DFT results

Task: estimate the r²SCAN+rVV10 result for TiCu2F8 (space group C2/m).
Answer: total magnetic moment per atom 0.0 μB/atom

Task: estimate the r2SCAN result for CuEuO2 (space group R-3m).
Answer: total magnetic moment per atom 1.5 μB/atom